DFT results

With HSE, we obtain for the silver tantalate(100) surface in P4/mbm (11.0-Å-thick slab) a calculated minimum direct band gap of 4.089 eV. Calculations on the (010) surface of Al2AsSb in R-3m (3.8 Å film) with HSE (remark: doubtful) yield a calculated minimum direct band gap of 0.728 eV. With HSE, we obtain for ordered PbS₀.₇₅Se₀.₂₅ in Pmmn a calculated minimum direct band gap of 0.855 eV. With GGA-PBEsol, we obtain for the SrBiBS₄(110) surface in C2/m (11.2-Å-thick slab) a calculated minimum direct band gap of 1.966 eV. Calculations on a nanosheet of CaPb₂O₂Cl₂ in C2/m (1-layer-thick film) with HSE yield a calculated minimum direct band gap of 4.223 eV. Calculations on MnAlSi in Pnma with r²SCAN yield a calculated minimum direct band gap of 1.076 eV. With PBE0@PBE, we obtain for the (11-20) surface of Cd2HgS3 in P3m1 (6.2 Å film) a calculated minimum direct band gap of 2.994 eV. With HSE, we obtain for the (001) surface of LaTaO4 in I41/a (11.5 Å film) a calculated minimum direct band gap of 5.916 eV. With HSEsol+SOC, we obtain for Zn₂In₂O₅ in R3m a calculated minimum direct band gap of 2.357 eV. Calculations on the Rb₂CuTaSe₄(010) surface in Fddd (17.3-Å-thick slab) with HSE yield a calculated minimum direct band gap of 2.459 eV. With r2SCAN+rVV10, we obtain for ordered Mg₀.₆Hg₀.₄Se in I4̄m2 a calculated minimum direct band gap of 0.979 eV. With HSEsol, we obtain for Rb₂AgTaS₄ in Fddd a calculated minimum direct band gap of 3.501 eV.